Simulation summary

[MACE-MPA-0 (machine-learned potential)] InAuO in P4222: lowest optical phonon at the zone centre (negative if imaginary) = -51.36 cm⁻¹
[PET-OMat-S (machine-learned potential)] La2Al3Sn in Pmm2 (remark: without LO-TO splitting): top optical phonon = 390 cm⁻¹
[PBE+D3] ordered InSe0.75S0.25 in P3m1: hole mass (harmonic mean over directions) = 0.143 m_e
[DFT-LDA] LiCuBr2, ultrathin sheet, uniaxial strain of -0.5% in the sheet plane, transverse to the shortest primitive vector: energy relative to the unstrained cell = -0.002 meV/atom, uniaxial stress, positive in tension = -0.153 N/m
[GGA-PBEsol] TiNiTe4 in P2/m: lattice constant a = 5.828 Å, lattice constant b = 3.763 Å, lattice constant c = 6.610 Å, density = 7.069 g/cm³, mean distance to the nearest neighbour = 2.629 Å, β of the conventional cell = 90.95 °
[GGA-PBE] ZrTiMoN3 in P3m1: density of states within about 0.2 eV of the Fermi level = 0.543 states/eV per atom
[GGA-PBE] Cr4GaB2C in P6_3/mmc: net moment = 0.00 μB per atom
[GGA-PBEsol] ordered Na0.5Li0.5WO2 in C2/m, [010] axis strained uniaxially by +1.5%: longest distance from W to its first shell of neighbours = 2.154 Å, mean transverse strain = -0.344 %
[r²SCAN] ordered VSe1.5Te0.5, ultrathin sheet, biaxial in-plane strain ε = +2.4% (remark: doubtful): electron affinity = 5.18 eV
[GGA-PBEsol] HfZrCN in P2/m, [001] axis strained uniaxially by -0.5%: lattice constant a = 5.624 Å, lattice constant b = 3.244 Å, lattice constant c = 5.591 Å, density = 10.21 g/cm³, mean distance to the nearest neighbour = 2.285 Å, shortest distance from N to its first shell of neighbours = 2.295 Å
[GGA-PBEsol] ordered InP0.5As0.5 in R3m, (0001)-plane biaxial strain: +1.5%: lattice constant a = 4.295 Å, lattice constant c = 82.18 Å, density = 5.092 g/cm³, mean distance to the nearest neighbour = 2.586 Å, shortest distance from P to its first shell of neighbours = 2.551 Å, longest distance from P to its first shell of neighbours = 2.598 Å
[PBE+U] MnTeO3F in P2_1/c: largest spin moment on one atom = 3.880 μB